{"compound": "oxygen vacancy (V_O) close to the interface between amorphous Y₂O₃ and amorphous SiO₂", "system": "4.3 Å into the amorphous SiO2 from interface 1, at a site bonded to 2 Si", "method": "DFT-HSE06", "remark": "one site in one model; a metastable level; this method missed its lab check", "transition level above valence band of amorphous Y2O3 (+1/0) [eV]": 0.50, "transition level below conduction band of amorphous Y2O3 (+1/0) [eV]": 4.65, "transition level above valence band of amorphous SiO2 (+1/0) [eV]": 1.92, "transition level below conduction band of amorphous SiO2 (+1/0) [eV]": 5.55}